With PBEsol, we obtain for rhombohedral YSc₂In₂N₅ (R3̄m, #166) an average electron effective mass of 0.57 mₑ.